r²SCAN on r²SCAN+rVV10 geometries run on hydroxylated (-111) face of monoclinic-phase HfO₂ bearing 2.3 terminal and 2.3 bridging OH groups per square nanometer, adsorbed product of the step O-Sn(NMe2)3* + H2O → O-Sn(NMe2)2(OH)* + HNMe2 (earlier: Sn(NMe2)4 binds at O-H and loses NMe2 as HNMe2), 0.76 nm⁻² coverage (remark: the product may have lower forms) finished: adsorbate-induced VL shift vs. the surface before adsorption = -0.59 eV